[optB88-vdW//r2SCAN+rVV10] clean (110) facet of Mo, reaction [C4H9S]* + MoF6 → F* + [C4H9S]MoF5* at a full inhibitor layer of butanethiol (bound by BuSH → C4H9S* + ½ H2; 5.9 per nm²), 1.54 nm² of surface per supercell (remark: not checked against measurements; from a constrained structure, not a true saddle; the top may be a constrained point on the way into the layer): transition-state level, with the zero of energy at the separated reactants = 0.44 eV
[rev-vdW-DF2//r2SCAN+rVV10] hydroxylated (-111) surface of monoclinic HfO2 with terminal and bridging OH coverages of 2.3 and 2.3 nm⁻², respectively, reaction O-H* + HfCp(NMe2)3 → O-Hf(NMe2)3* + CpH (HfCp(NMe2)3 = (cyclopentadienyl)tris(dimethylamido)hafnium), 1.31 nm² of surface per supercell (remark: not checked against measurements; the gaseous product is hardly bound there): reaction energy with the products still adsorbed, referenced to the separated reactants = -1.07 eV
[r2SCAN+rVV10] bare W(110), reaction [C3H4F3S]* + HfCl4 → Cl* + [C3H4F3S]HfCl3 at a full inhibitor layer of CF3C2H4SH (bound by CF3C2H4SH → C3H4SF3* + ½ H2; 6.1 per nm²), less one molecule per cell,, 1.48 nm² cell (remark: not checked against measurements; the reference layer relaxed to a lower form): reaction energy with the products still adsorbed, referenced to the separated reactants = 0.01 eV, E(separated products) − E(separated reactants) = 1.65 eV
[transition-state theory on optB88-vdW//r2SCAN+rVV10] α-cristobalite SiO2(101) with 4.9 single silanols per nm², reaction O-H* + RuCp2 → O-Ru(C5H5)* + CpH (RuCp2 = bis(cyclopentadienyl)ruthenium), 1.63 nm² cell, gas at 10 Pa (remark: not checked against measurements): Ea,des of the gaseous product at 250 °C (Arrhenius) = 1.67 eV, log10 k_des (k_des in s⁻¹) for the gaseous product at 250 °C = 2.6